Simulation summary

## cubic perovskite cesium lead bromide
r2SCAN+rVV10 results
remark: without LO-TO splitting
top optical phonon: 104 cm⁻¹

## MgTiRhGa in F-43m
r2SCAN+rVV10 results
remark: without LO-TO splitting
top optical phonon: 345 cm⁻¹

## BaTi2SnO6 in R3m
r2SCAN results
remark: without LO-TO splitting
top optical phonon: 798 cm⁻¹

## Na2Be3Al2F14 in P1
r2SCAN+rVV10 results
remark: without LO-TO splitting
top optical phonon: 996 cm⁻¹

## BaNa₂Rb₂P₂ in No. 166
r2SCAN+rVV10 results
remark: without LO-TO splitting
top optical phonon: 213 cm⁻¹

## HgPO₂F₂ in No. 2
r2SCAN+rVV10 results
remark: without LO-TO splitting
top optical phonon: 1245 cm⁻¹

## PbCsPSe₄ in No. 62
r2SCAN+rVV10 results
remark: without LO-TO splitting
top optical phonon: 446 cm⁻¹

## Sc₁₁Er₅O₂₄ in No. 2
PBEsol results
remark: without LO-TO splitting
top optical phonon: 647 cm⁻¹